Computed values

We ran r2SCAN on C_P substitutional defect at a 30° Shockley partial with In core in InP (F$\bar{4}$3m) (Burgers vector 1/6⟨112⟩, line along ⟨110⟩, glide plane (111), core structure: glide set, with its core atoms paired along the line, one defect per 16.7 Å of line) and found that its shortest interatomic distance from C in the bulk crystal (charge state -1) is 2.22 Å and its Löwdin charge of C in the bulk, charge state -1 is -0.84 e.